We ran r2SCAN on RbZn₄InSb₄ (space group I4) and found that its mean atomic volume is 26.5 Å³ per atom.